With HSE, we obtain for Ta_W in free-standing monolayer 2H-WSe2 under 2% biaxial compressive strain a preferred charge state when the Fermi level lies at the middle of the band gap of -1 e, a highest stable charge state of 0.00 e and a smallest stable q (signed) of -1 e.

Calculations on the reaction SiCl2N(C(CH3)(NCH(CH3)2))(CH(CH3)2)* → iPr-amd* + SiCl2* on Ni/Si-terminated NiSi(010) (axes b < a < c) (iPr-amd: N,N'-diisopropylacetamidinate) with rev-vdW-DF2 (remark: not checked against measurements) yield an energy of reaction with all species adsorbed separately of -0.79 eV.

Calculations on La on Zr's site next to N on O's site in monoclinic ZrO2 (P21/c) (charge +3, spin 1/2, on the O site with 3 Zr at a mean 2.09 Å, about C1 symmetry, nucleus: O with 1 N at 1.34 Å, 2 Zr at 2.19 to 2.44 Å and 1 La at 2.40 Å, 1.34 Å from the atom with the most spin) with HSE yield a ¹⁷O HFC principal value Aii (lowest in magnitude) of 10.8 MHz, a ¹⁷O HFC principal value Aii (second largest in magnitude) of 13.3 MHz, a ¹⁷O A-tensor eigenvalue of largest magnitude of -72.8 MHz and a core-polarization contribution to the ¹⁷O isotropic hyperfine coupling constant of 21.3 MHz.

Calculations on the Al–Li complex (Al_Ga–Li_Ga) in wurtzite GaN (P63mc) (charge -1, spin 1/2, about C1 symmetry, nucleus: N with 4 Ga at 1.95 to 1.96 Å, 2.99 Å from the atom with the most spin, the higher in isotropic coupling's size of 2 such) with HSE yield a spin-up minus spin-down p occupation in the atom's PAW sphere of 0.032 electrons.

With r²SCAN, we obtain for a Zn atom (bonded to 4 O; 2.77 Å from the defect) at interstitial H (charge -1; as a hydroxyl; nearest metals Zn at 2.5 Å, Zn at 2.6 Å, Zn at 2.6 Å, In at 2.7 Å and In at 2.7 Å) in amorphous indium zinc oxide with an atomic In:Zn ratio of 1:2 (remark: not checked against measurements; a learned potential made the glass; it may ionize in a larger cell; metals trap two of the electrons, and in HSE06 such forms are almost never as stable as charge +1; includes a lasting rearrangement of the glass; without the cell's charged background, about 0.2 eV higher per unit of positive charge; with the core hole its sign may differ) an initial-state chemical shift of the Zn 1s binding energy from its mean in the defect-free film of 0.30 eV and a Zn 1s binding energy shift in the initial-state approximation, relative to the same atom without the defect of 0.01 eV.

With HSE, we obtain for Bi on Ge's site next to a vacancy of Ge in diamond-cubic Ge (Fd-3m) (in its lowest form at each charge) a relaxation volume ΔV_rel of the -2 charge state, Fermi energy at the valence band edge of -3.9 Å³, a relaxation volume of the defect with charge -2, electron chemical potential at the CBM of -20.2 Å³, a minimum dE_f/dε over defect orientations for biaxial tensile strain in the (001) plane, q = -2, EF at the VBM of 5 meV/%, a maximum dE_f/dε over defect orientations for biaxial tensile strain in the (001) plane, q = -2, EF at the VBM of 32 meV/%, a dE_f/dε for uniaxial stress ∥ [110] (ε > 0 in tension, q = -2, EF = E_VBM, min. over orientations) of -31 meV/% and a strain coefficient of the formation energy (tension positive) for uniaxial loading along [110] with free lateral relaxation, most positive over orientations, charge -2, Fermi level at EV of 36 meV/%.

With r²SCAN, we obtain for an O atom (bonded to 1 Ga and 2 Zn; 2.96 Å from the defect) at interstitial H (charge +1; as a hydroxyl; nearest metals Zn at 2.3 Å, Zn at 2.4 Å, Zn at 2.4 Å, Ga at 2.6 Å and Zn at 3.1 Å) in amorphous Ga-Zn oxide (Ga:Zn = 1:5) (remark: not checked against measurements; a learned potential made the glass; includes a lasting rearrangement of the glass; without the cell's charged background, about 0.2 eV higher per unit of positive charge; with the core hole its sign may differ) an initial-state chemical shift of the O 1s binding energy from its mean in the defect-free film of -0.26 eV and an O 1s binding energy shift in the initial-state approximation, relative to the same atom without the defect of -0.01 eV.

Calculations on an In atom (bonded to 6 O; to 5 O without the defect; 3.56 Å from the defect) at an O vacancy with one H 3.4 Å away (charge -1; as H on metal; the missing O was bonded to 2 In, 1 Ga and 1 Zn; the metals nearest to the vacant site are In at 1.5 Å, In at 1.8 Å, In at 2.6 Å, In at 2.8 Å and Ga at 3.4 Å) in amorphous In-Ga-Zn oxide (In:Ga:Zn = 2:3:1) with HSE06 on r2SCAN geometries (remark: such values missed their lab check, which had only other elements; a learned potential made the glass; metals trap two of the electrons, and in HSE06 such forms are almost never as stable as charge +1) yield a ¹¹⁵In quadrupole coupling C_Q (eQV_zz/h) of 179 MHz.

With r2SCAN+rVV10, we obtain for single Hf atom on freestanding 1H-phase MoTe2 monolayer with two Te vacancies on opposite faces at nearest sites (transition-state structure for through-plane migration across the sheet) (remark: the saddle is unconfirmed) a sheet distortion energy (E_dist) of 2.53 eV.

Calculations on ZrO2 (polar orthorhombic, No. 29) doped with Ba and Mo on 3.12% and 3.12% of the cation sites respectively (stress-free, Zr30BaMoO64 SQS supercell, one configuration) with r²SCAN (remark: not checked against measurements; uncertain, as one strain is very soft) yield an isotropic aggregate bulk modulus, (KV + KR)/2 of 143 GPa and a Hill-averaged shear modulus of 84 GPa.

With r2SCAN on HSE06 geometries, we obtain for Mo on Zn's site in wurtzite ZnO (P63mc) (charge +2, spin 1, about C3v symmetry, nucleus: Zn with 4 O at 1.92 to 2.13 Å, 3.05 Å from the atom with the most spin, mean of 3 alike) a CQ(⁶⁷Zn) of 32.8 MHz and a Voronoi spin population of the atom of 0.009 electrons.

With r2SCAN+rVV10, we obtain for the ligand transfer F* + AlCl(CH3)2 → CH3* + AlFCl(CH3), which hands CH3 to a top Ti atom (originally bonded to 4 O and 2 F) on fluorinated anatase TiO2(101) at 10.3 F/nm² (1.16 nm² surface cell) an interatomic C-Ti distance in the activated complex (bond made by the reaction) of 2.13 Å, an interatomic Al-F distance in the activated complex (bond made by the reaction) of 1.70 Å, an Al-C separation at the saddle point (bond broken in the reaction) of 2.99 Å, a F-Ti separation at the saddle point (bond broken in the reaction) of 2.16 Å and an ω_imag at the TS, lower bound on its absolute value of 24 cm⁻¹.

With r²SCAN, we obtain for non-polar orthorhombic (Pbcn) Hf0.5Zr0.5O2 with S on 1.56% of the anion sites (stress-free, one quasi-random Hf16Zr16O63S cell) (remark: not checked against measurements) an E − E_Pca2_1 of 27.5 meV per formula unit.

Calculations on substitutional C on the S site in zinc blende ZnS (F-43m) with r²SCAN (remark: this charge state isn't settled) yield a dNN(C–Zn) at q = 0 of 2.03 Å, a C off-site displacement, q = 0 of 0.10 Å, a dNN(C–Zn) at q = -1 of 1.97 Å and a C off-site displacement, q = -1 of 0.08 Å.

Calculations on gaseous Ir(OOH)F5 with ωB97M-V//ωB97X-D3(BJ) (remark: spin-contaminated; strong spin-orbit coupling is left out) yield an energy of the quartet relative to the doublet of 11.9 kJ/mol.

With LAK on r2SCAN geometries, we obtain for an In atom (bonded to 5 O; 2.85 Å from the defect) at interstitial H (charge -1; as a hydroxyl; nearest metals Zn at 2.3 Å, Zn at 2.7 Å, Zn at 2.7 Å, Ga at 2.8 Å and In at 2.8 Å) in amorphous indium gallium zinc oxide with an atomic ratio of In:Ga:Zn = 1:1:4 (remark: such values missed their lab check, which had only other elements; a learned potential made the glass; metals trap two of the electrons, and in HSE06 such forms are almost never as stable as charge +1; includes a lasting rearrangement of the glass) a ¹¹⁵In quadrupole coupling C_Q (eQV_zz/h) of -205 MHz.